PET-OMat-S+D3(BJ) (machine-learned potential) run on monoclinic ZrBrCl in P21/m, freestanding sheet, 1 layer finished: formation energy = -1.67 eV per atom
r2SCAN run on tetragonal NbMoSn4 intermetallic in I4/mcm finished: formation energy = 0.03 eV per atom